{"compound": "bare InAs(110) surface", "system": "reaction Te (adatom) + As (top layer) → Te (top layer) + As (adatom) (incorporation of an adatom), in-plane supercell area 1.57 nm²", "method": "r2SCAN+rVV10", "Bader charge of the Te atom (as an adatom) [e]": -0.34, "Bader charge of the Te atom (in the top layer) [e]": -0.62}